{"formula": "diamond cubic Si", "sg": "Fd-3m", "case": "Sb on Si's site next to interstitial N, charge +1, Cs symmetry, local vibrational mode: the 2nd highest of 2", "xc": "HSE06 at r²SCAN's lattice", "harmonic mode frequency ω (64-site supercell, Brillouin zone sampled at one point) [cm^-1]": 800}
{"formula": "α-cristobalite SiO2(101) with 4.9 single silanols per nm²", "case": "band of the symmetric Si-O stretch of O bonded to two Si (mixed with the symmetric Si-C stretch of CH3 bonded to Si; rock of CH3 bonded to Si; one mode per cell) at the reacting site after the step O-H* + SiMe2(NMe2)2 → O-SiMe2(NMe2)* + HNMe2, 1.6 nm² cell", "xc": "rev-vdW-DF2", "remark": "such values missed their lab check in r2SCAN+rVV10; the product may have lower forms; less sure, as it couples to atoms that were held", "ω_harm [cm^-1]": 706}